Simulation summary

[r2SCAN+rVV10] Cr2AlB2 MAB phase: DOS near EF (about ±0.2 eV) = 0.511 states/eV per atom
[r2SCAN+rVV10] CoTeBr (Pmmn, No. 59), 2D sheet, 2 layers thick: DOS near EF (about ±0.2 eV) = 0.288 states/eV per atom, spin polarization near the Fermi level = 11.82 %, highest spin magnetic moment among all atomic sites = 0.341 μB
[r2SCAN+SOC] Y2PtSi (P21/m), (001) surface, 21.9 Å film: DOS near EF (about ±0.2 eV) = 0.357 states/eV per atom
[rVV10] ZrTaSnSe6 (Cm), sheet, 2 layers: DOS near EF (about ±0.2 eV) = 0.299 states/eV per atom